First-principles data

We ran rMS-RPBEl on substitutional chlorine on the selenium site (site 2 of 4) in Ta2WMoSe8 (space group P-6m2) (on 1 of 32 sublattice sites) (remark: doubtful: it includes the strain energy of another functional's geometry) and found that its ΔE_sub is 1.09 eV.

We ran r2SCAN+D3(BJ) on substitutional oxygen on the nitrogen site (site 1 of 2) in Y5TiN6 (space group C2/m) (on 1 of 18 sublattice sites) (remark: doubtful: it includes the strain energy of another functional's geometry) and found that its ΔE_sub is -2.78 eV.

When substitutional tellurium on the sulfur site in SnS2 (space group Fd-3m) (on 1 of 32 sublattice sites) is calculated with N12, the ΔE_sub is 0.66 eV.

When Pb substituting for Si in Ti5Si2Bi (space group Fmmm) (1 in 8) is calculated with HSE06, the ΔE_sub is 2.71 eV.

We ran HSE06 on substitutional chlorine on the sulfur site in Pb3SSeTe (space group C2/m) (on 1 of 6 sublattice sites) (remark: doubtful: it includes the strain energy of another functional's geometry) and found that its ΔE_sub is -0.27 eV.

When substitutional manganese on the nickel site (site 3 of 3) in La2Ni3P4 (space group P-4m2) (on 1 of 12 sublattice sites) is calculated with r2SCAN+rVV10, the ΔE_sub is 0.78 eV.

We ran r2SCAN on substitutional zinc on the aluminum site (next to 2 As and 2 P) in Ga3Al4P2As5 (space group I-4m2) (on 1 of 8 sublattice sites) and found that its ΔE_sub is 1.42 eV.

We ran PBEsol on substitutional platinum on the rhodium site (4-fold site) in La2Rh3CuAl4 (space group P-4m2) (on 1 of 12 sublattice sites) and found that its ΔE_sub is -0.60 eV.

We ran r2SCAN on substitutional copper on the zinc site in BaIrZnIn (space group R3m) (on 1 of 8 sublattice sites) and found that its ΔE_sub is 0.59 eV.

We ran PBEsol on Ge substituting for Sn (site 2 of 2) in CdSn3Se4 (space group P4/mmm) (1 in 12) and found that its ΔE_sub is 0.45 eV.

When substitutional gallium on the tin site in AuIn3SnSb (space group Pmm2) (on 1 of 4 sublattice sites) is calculated with HSE06, the ΔE_sub is -0.22 eV.

When substitutional silicon on the gallium site (site 3 of 3) in Ga3AlNP3 (space group Pmm2) (on 1 of 12 sublattice sites) is calculated with MACE-MPA-0 (machine-learned potential), the ΔE_sub is 0.43 eV.

We ran r2SCAN on substitutional lithium on the gold site in SrAuSi (space group P-6m2) (on 1 of 8 sublattice sites) and found that its ΔE_sub is 1.42 eV.

We ran r2SCAN on substitutional ruthenium on the palladium site in PdAl2 (space group Fm-3m) (on 1 of 16 sublattice sites) (remark: doubtful) and found that its ΔE_sub is 1.02 eV.

When I substituting for Cl (next to 1 Mn) in Rb2MnCl4 (space group I4/mmm) (1 in 16) is calculated with LDA (remark: doubtful: it includes the strain energy of another functional's geometry), the ΔE_sub is 0.87 eV.

When substitutional bismuth on the tin site in SnSi2Ge3 (space group P2_1) (on 1 of 4 sublattice sites) is calculated with MS-PBEl (remark: doubtful: it includes the strain energy of another functional's geometry), the ΔE_sub is 0.97 eV.